r2SCAN with HSE06's shift predicts that Ga2O3-SiO2-TeO2 glass (17.4 mol% SiO2 and 8.7 mol% Ga2O3, balance TeO2) (remark: a learned potential made the glass) has a theoretical Tauc-plot optical bandgap of 3.83 eV and an index of refraction (n) for 633 nm light of 2.024.

r2SCAN with HSE06's shift gives Ge45Te37Si10As8 glass (remark: a learned potential made the glass) an index of refraction (n) for 1550 nm light of 4.547.

r2SCAN with HSE06's shift predicts that Al2O3-doped ZrO2 glass (3.1 mol% Al2O3) (remark: a learned potential made the glass) has a theoretical Tauc-plot optical bandgap of 5.11 eV and an index of refraction (n) for 633 nm light of 2.177.

r2SCAN with HSE06's shift gives Al2O3-doped ZrO2 glass (15.6 mol% Al2O3) (remark: a learned potential made the glass) a theoretical Tauc-plot optical bandgap of 5.17 eV and an index of refraction (n) for 633 nm light of 2.078.

r2SCAN+rVV10 gives Se88Sb7Ag5 glass (remark: a learned potential made the glass) a density of 4.687 g/cc, a Young's modulus E of 16.4 GPa, a mean bond distance of 2.479 Å and an energy of formation ΔE_f of 0.0482 eV/atom.

r2SCAN+rVV10 predicts that La2O3-TiO2-HfO2-SiO2 glass (23.5 mol% La2O3, 21 mol% HfO2 and 17.3 mol% SiO2, balance TiO2) (remark: a learned potential made the glass) has a density of 5.663 g/cc, a Young's modulus E of 94.6 GPa, an average coordination number of the cations of 6.06, a mean bond distance of 2.205 Å and an energy of formation ΔE_f of -3.56 eV/atom.

r2SCAN with HSE06's shift predicts that As45Se35Ge20 glass (remark: a learned potential made the glass) has an index of refraction (n) for 1550 nm light of 3.267.

DFT-r2SCAN gives ZrO2-Ta2O5 glass (31.6 mol% Ta2O5, balance ZrO2) (remark: a learned potential made the glass) a static dielectric constant ε_0 of 22.1.

DFT-r2SCAN gives amorphous Ni56W22N17Mo5 (remark: a learned potential made the glass) a density of 11.55 g/cc, an average CN of 10.5, a mean bond distance of 2.510 Å and an energy of formation ΔE_f of 0.0737 eV/atom.

DFT-r2SCAN predicts that amorphous Sn50In37Ga13 oxide (remark: a learned potential made the glass) has a static dielectric constant ε_0 of 14.8.

DFT-r2SCAN gives Al2O3-ZrO2 glass (33.3 mol% ZrO2, balance Al2O3) (remark: a learned potential made the glass) a static dielectric constant ε_0 of 12.1.

r2SCAN+rVV10 gives HfO2-Al2O3-Nb2O5 glass (25.8 mol% Al2O3 and 3.2 mol% Nb2O5, balance HfO2) (remark: a learned potential made the glass) a density of 7.034 g/cc, a Young's modulus E of 138 GPa, an average coordination number of the cations of 5.63, a mean bond distance of 2.004 Å and an energy of formation ΔE_f of -3.48 eV/atom.

r2SCAN with HSE06's shift gives amorphous Sb49Ge8S26Se17 (remark: a learned potential made the glass; this method failed a lab check: Tauc gap, between like materials) a theoretical Tauc-plot optical bandgap of 0.709 eV.

DFT-r2SCAN predicts that amorphous Ge27Si20Te53 (remark: a learned potential made the glass) has a static dielectric constant ε_0 of 17.7.

r2SCAN with HSE06's shift gives Si0.34Zr0.34Ti0.32O2 glass (remark: a learned potential made the glass) a theoretical Tauc-plot optical bandgap of 4.47 eV and an index of refraction (n) for 633 nm light of 1.974.

DFT-r2SCAN predicts that Hf0.5La0.39Si0.11OxNy glass (N/(N+O) = 0.13) (remark: a learned potential made the glass) has a static dielectric constant ε_0 of 19.4.

r2SCAN+rVV10 gives amorphous In64Si30Mg6 oxide (remark: a learned potential made the glass) a density of 5.319 g/cc, a Young's modulus E of 90.0 GPa, an average coordination number of the cations of 5.08, a mean bond distance of 2.019 Å and an energy of formation ΔE_f of -2.23 eV/atom.

r2SCAN with HSE06's shift predicts that amorphous Hf50Ti50 oxide (remark: a learned potential made the glass) has a theoretical Tauc-plot optical bandgap of 4.20 eV and an index of refraction (n) for 633 nm light of 2.251.

DFT-r2SCAN gives Se48Sb39Ge13 glass (remark: a learned potential made the glass) a static dielectric constant ε_0 of 22.7.

DFT-r2SCAN predicts that amorphous Hf54Si24La11Ti11 oxide (remark: a learned potential made the glass) has a static dielectric constant ε_0 of 15.4.

r2SCAN with HSE06's shift gives Te42Sb30Si18Ge10 glass (remark: a learned potential made the glass) an index of refraction (n) for 1550 nm light of 4.566.

r2SCAN+rVV10 gives amorphous Hf68Zr23Al9 oxide (remark: a learned potential made the glass) a density of 8.020 g/cc, a Young's modulus E of 146 GPa, an average coordination number of the cations of 6.27, a mean bond distance of 2.096 Å and an energy of formation ΔE_f of -3.67 eV/atom.

r2SCAN with HSE06's shift predicts that amorphous Sn55Ga22In12Si11 oxide (remark: a learned potential made the glass) has an index of refraction (n) for 633 nm light of 1.988.

DFT-r2SCAN gives HfO2-MgO-ZrO2 glass (23 mol% MgO and 15 mol% ZrO2, balance HfO2) (remark: a learned potential made the glass) a static dielectric constant ε_0 of 18.9.